DFT results

According to DFT (LDA), Cd4MgSSe4 (R3m, No. 160) has a mean electron mass of 0.07 electron masses.
According to DFT (LDA), Ba4PI2Br3 (Cm, No. 8) has a mean electron mass of 0.47 electron masses.
At the DFT-r2SCAN level, Sn4TeSeS6 (R3m, No. 160) shows a mean electron mass of 0.39 electron masses.
According to vdW-DF2, IrKCs2H6 (Fm-3m, No. 225) has a mean electron mass of 0.72 electron masses.
According to mBEEF, Li2KSbSe2S2 (Fmm2, No. 42) has a mean electron mass of 0.78 electron masses.
According to DFT (LDA), LaLiTe2 (R-3m, No. 166) has a mean electron mass of 0.37 electron masses.
According to DFT (LDA), Al2Ga3InP6 (Pmm2, No. 25) (remark: doubtful) has a mean electron mass of 0.30 electron masses.
At the r2SCAN+D3(BJ) level, HfTeH2 (R-3m, No. 166) (remark: doubtful: the gap is so narrow that the bands may be inverted) shows a mean electron mass of 0.41 electron masses.
According to LDA+U, SnCu2SiO6 (Pmm2, No. 25) (remark: not the ground state) has a mean electron mass of 1.50 electron masses.
According to DFT-PBEsol, CdZrO3 (Pnma) has a mean electron mass of 0.35 electron masses.
According to r2SCAN+D3(BJ)-ATM, Ca4SOF4 (C2/m) (remark: doubtful) has a mean electron mass of 0.54 electron masses.
According to WC, CsRbAu2F8 (Imm2) (remark: doubtful) has a mean electron mass of 2.43 electron masses.
According to DFT-PBEsol, SnTi2O6 (Ima2, No. 46) has a mean electron mass of 1.46 electron masses.
According to DFT (LDA), Mn2Pb2S3Te (Pm, No. 6) (remark: not the ground state; doubtful) has a mean electron mass of 3.21 electron masses.
At the DFT (LDA) level, PbMg2S3 (P-3m1, No. 164) shows a mean electron mass of 0.38 electron masses.
According to DFT-HSE06, Fe3Ru3TiHf2Ge3 (Imm2, No. 44) (remark: doubtful) has a mean electron mass of 1.41 electron masses.
According to AK13, Ag2MgSiSe4 (I-4, No. 82) has a mean electron mass of 0.30 electron masses.
According to r2SCAN+SOC, Sc2AgAsSe2 (I-4m2, No. 119) has a mean electron mass of 1.16 electron masses.
At the DFT-r2SCAN level, Al2BaSiSe6 (P1, No. 1) shows a mean electron mass of 0.43 electron masses.
According to DFT-r2SCAN, CaBa3Te4 (P4/mmm, No. 123) has a mean electron mass of 0.39 electron masses.
According to r2SCAN+SOC, SrPb5S6 (C2/m) has a mean electron mass of 0.20 electron masses.
According to DFT-r2SCAN, InLaF6 (R-3, No. 148) has a mean electron mass of 0.78 electron masses.
According to HISS, Na2GeCl4 (Cmmm, No. 65) (remark: doubtful) has a mean electron mass of 0.70 electron masses.
At the DFT-HSE06 level, InLiP (P-3m1, No. 164) shows a mean electron mass of 0.33 electron masses.
At the DFT-PBEsol level, SiGe3S4Se4 (P1) shows a mean electron mass of 0.73 electron masses.
According to DFT-PBEsol, ScInAu2Se3S (P1, No. 1) (remark: doubtful) has a mean electron mass of 0.48 electron masses.
According to r2SCAN+D4, AlB2P2As (I-4m2) (remark: doubtful) has a mean electron mass of 0.39 electron masses.
At the DFT-r2SCAN level, Al3InP2Sb2 (Cmm2, No. 35) shows a mean electron mass of 0.22 electron masses.
According to DFT-r2SCAN, Tl2RbGd3S6 (C2/m, No. 12) (remark: doubtful) has a mean electron mass of 0.74 electron masses.
According to DFT-r2SCAN, MgB2SiO6 (R-3) has a mean electron mass of 1.26 electron masses.
According to DFT-r2SCAN, InK4I3Br2 (C2/m, No. 12) (remark: doubtful) has a mean electron mass of 0.41 electron masses.
At the DFT-HSE06 level, SnMgF6 (P312, No. 149) shows a mean electron mass of 0.61 electron masses.